Simulation summary

According to PBEsol, BaFe2Se3(001) (Pnma) (8.9 Å thick) (remark: not the ground state) has a surface formation energy of 0.55 J/m².
At the SevenNet-0 (machine-learned potential) level, a neutral missing O atom in magnesia (Fm-3m) (Mg-rich limit, 54-atom supercell) shows a defect formation enthalpy ΔHf of 1.99 eV.
At the PBEsol level, AgGaSn2O6 (R3) shows a mean density of states in a window of roughly ±0.4 eV centred on EF of 0.071 states/eV per atom.
At the r2SCAN level, a neutral missing F atom in La2SbF2Cl (P4mm) (24-site supercell) shows a calculated widest band gap in the vicinity of the Fermi level of 0.354 eV and a calculated gap between the highest occupied and lowest unoccupied levels of 0.354 eV.
At the LDA level, S replacing Se (site 1 of 4) in WMoSe2Te2 (P3m1) (on 1 of 12 sublattice sites) (remark: doubtful: it includes the strain energy of another functional's geometry) shows a substitutional energy of -0.52 eV.
According to PBEsol, Hf6Al2CN (C2/m) has an isotropic aggregate VP of 5.056 km s⁻¹, an isotropic aggregate VS of 3.004 km s⁻¹ and an elastic-constant Debye temperature TD of 387.8 K.
At the PBE level, a neutral missing Cu atom in TiCu (P-6m2) (Cu-rich limit, 36-atom supercell) shows a defect formation enthalpy ΔHf of 1.08 eV.
According to r2SCAN, the (100) surface of TaNiSi2 (Pmn21) (4.1 Å film) (remark: doubtful: it includes the strain energy of another functional's geometry) has a surface formation energy of 1.34 J/m².
According to LDA, the (100) surface of HPbOBr (Pnma) (7.3 Å film) has an E_vac − E_CBM of 4.02 eV.
According to PBE+D3(BJ), FeNbSe4 (Cm) has a formation energy from the elements of -0.57 eV atom⁻¹.
According to PBE, CdHgS2(11-20) (R3m) (6.2 Å thick) has an E_vac − E_CBM of 4.34 eV.
At the PBE+D3(BJ) level, a neutral missing Se atom (site 5 of 6) in InGaAl2Se6 (P1) (30-site supercell) shows a calculated widest band gap in the vicinity of the Fermi level of 0.728 eV and a calculated gap between the highest occupied and lowest unoccupied levels of 0.728 eV.
According to PBE, CaHfNP(11-20) (R3m) (7.0 Å thick) has an ionization energy of 3.83 eV.
According to PBE, Mg2Zn2Sn3GeO12 (R3) has a me* of 0.24 m0.
According to r2SCAN, PtGe4 (P4/nbm) (remark: doubtful: it includes the strain energy of another functional's geometry) has a formation energy from the elements of 0.01 eV atom⁻¹.
According to PBEsol, the (11-20) surface of BeGePAs (R3m) (3.8 Å film) has a mean nearest-neighbour (NN) spacing of 2.189 Å, a slab thickness d between the centres of the outermost atoms of 2.518 Å and a minimum interatomic distance of 2.156 Å.